Calculated properties

Within r2SCAN, BaSrAu2Ga2 (P-3m1, trigonal) is found to have an ε1 at 633 nm of -7.9 and an imaginary relative permittivity (2nk) at 633 nm of 11.

CeIn2PuSe4 (P2/m, monoclinic) was studied in r²SCAN+rVV10, where its Ce 5d PDOS per atom integrated over occupied states equals 1.8, its Ce 4f PDOS per atom integrated over occupied states equals 1.2, its barycentre of the filled part of the Ce 4f band referenced to the valence band edge Ev equals -0.17 eV, its In 5s PDOS per atom integrated over occupied states equals 1.9, its barycentre of the filled part of the In 5s band referenced to the valence band edge Ev equals -3.45 eV and its In 5p PDOS per atom integrated over occupied states equals 0.9.

Within r2SCAN, TaNiRh2 (P4/mmm, tetragonal) is found to have a magnetic moment per atom of 0.17 μ_B/atom.

AgMnCl3 (R-3) was studied in HSE06, where its size of the largest magnetic moment inside any manganese atomic sphere equals 4.50 μ_B.